DFT results

[RPBE//rev-vdW-DF2] the reaction AlH(CH3)F* → Al(CH3)F* + H* on Al-terminated Al3Ta(110) (remark: the top lies below the separated reactants or products): activation barrier from the adsorbed reactant = 0.61 eV, energy of the transition state relative to the gas-phase reactant = -0.85 eV
[RPBE] Ru_6 on clean Ti-terminated TiN(111), lowest-energy structure found, unreacted with the surface (remark: the same calculation in r2SCAN+rVV10 missed its lab check; a much lower form may have been missed; a larger cell may hold a lower, longer shape; the program warned about an electronic state; the slab's magnetism may be an artefact): binding energy per atom against isolated adatoms (positive if bound) = -0.09 eV, energy to detach one atom as an isolated adatom = 0.07 eV
[r²SCAN ΔSCF on r²SCAN+rVV10 geometries] pristine NiSi(010) in the Pnma setting with b as the smallest lattice parameter, surface Ni atom (bonded to H and 4 Si, and to Si of the adsorbate; 0.2 Å above the adsorbate-free surface's top heavy atom) beside intact adsorbed SiH3(NiPr2), at a coverage of 0.89/nm² (remark: its lab check passed, but had no case like this; the thin slab distorts; the surface is metastable, as it has a lower form; its calibration, in a metal, may not carry over): core-level Ni 2p3/2 binding energy (from the Fermi level, calibrated to one measured line) = 853.85 eV
[r²SCAN+rVV10//rev-vdW-DF2] H₂* dissociation to 2 H* on Rh(111) pre-covered with 7.9 H atoms/nm², slab area 1.01 × 10⁻¹⁴ cm² per cell (remark: not checked against measurements; the slab's lower magnetic state isn't used): reaction energy (each species adsorbed separately) = -0.55 eV
[ωB97X-D3(BJ)] transition state of the gas-phase ligand exchange Pt(CH3)3Cp + AlH3 → PtH(CH3)2Cp + AlH2(CH3), singlet pathway, elementary step 1 of 2: Al-C distance (bond that the reaction forms) = 2.37 Å, Al-C Mayer bond order (bond that the reaction forms) = 0.31
[RPBE] tetragonal platinum silicide Pt₂Si in I4/mmm, tetragonal (remark: not checked against measurements): ballistic conductance per area (across the (001) plane) = 0.956 ×10¹⁵ S/m², ballistic conductance per area (across the (100) plane) = 0.489 ×10¹⁵ S/m², ballistic conductance per area (across the (110) plane) = 0.536 ×10¹⁵ S/m², ballistic conductance per area (across the (101) plane) = 0.677 ×10¹⁵ S/m², ballistic conductance per area (across the (111) plane) = 0.611 ×10¹⁵ S/m², ballistic conductance per area (mean over all planes) = 0.674 ×10¹⁵ S/m²
[LAK on r²SCAN geometries] glassy InGaZnO₄, O atom (bonded to 1 In, 1 Ga and 2 Zn; 3.38 Å from the defect) at interstitial H (charge -1; as H on metal; nearest metals Zn at 1.6 Å, In at 1.9 Å, Zn at 2.6 Å, Ga at 3.0 Å and In at 3.3 Å) (remark: such values missed their lab check; a learned potential made the glass; usually not the lowest form at this charge): quadrupole coupling C_Q of ¹⁷O = 3.07 MHz
[TASK on r²SCAN+rVV10 geometries] (100)-oriented t-HfO₂ (P42/nmc) between two molybdenum (110) electrodes shorted together, 8 cation planes thick, clamped to the polar phase's lattice, pseudocubic indices, fourfold axis in the plane along the polar phase's long axis, bcc Mo strained to fit the film, abrupt single-domain model (remark: the same calculation in HSE06 missed its lab check): electron barrier (mean of both interfaces) = 1.85 eV, hole barrier (mean of both interfaces) = 4.04 eV
[r²SCAN] TiSi2 in Cmcm, Si vacancy (remark: not checked against measurements): migration volume (along c) = 1.1 Å³, Vineyard attempt frequency (along c) = 2.8 THz, magnitude of the saddle's imaginary frequency (along c) = 3.6 THz
[rev-vdW-DF2] bare wurtzite ZnO(10-10), ordered monolayer of the thiol C4H10S (R-SH → RS* + H*, R = butyl, H* on a surface anion), 3-molecule cell, 4.47 molecules/nm² (remark: not checked against measurements): reaction energy per molecule (from the uncoated surface and the gas, negative if favourable) = -2.01 eV, reaction energy per area (from the uncoated surface and the gas, negative if favourable) = -9.0 eV/nm²
[rev-vdW-DF2] hydroxylated α-quartz SiO₂(0001) (9.7 geminal silanols/nm²), ordered monolayer of the aminosilane C15H35NOSi (O-H* + R-SiMe2(NMe2) → O-SiMe2R* + HNMe2, R = 11-hydroxyundecyl) (remark: not checked against measurements; a small difference, which magnifies errors): reaction energy per added molecule (on going from 1.95 to 2.44 per nm², negative if favourable) = -1.2 eV, reaction energy per added molecule (on going from 2.44 to 3.25 per nm², negative if favourable) = -0.4 eV
[HSE06-D3(BJ)//r²SCAN+rVV10] (2×1)-reconstructed Si₀.₅Ge₀.₅(100) surface with each dimer atom terminated by one hydrogen atom, etch step (*Ge)(*Si)Si(OH)2 + H2O(g) → (*Si)Si(OH)3 + *GeH (H2O breaking the Si-Ge back bond; once the site has reacted with 1 H2O), at the Si that starts bonded to O at 1.64, O at 1.65, Si at 2.36 and Ge at 2.40 Å, whose 2.40 Å bond breaks, 1.22 nm² cell (remark: not checked against measurements; one random arrangement of the alloy): adsorption energy before reaction (negative if bound) = -0.47 eV, reaction energy (from the separated reactants to the product) = -0.53 eV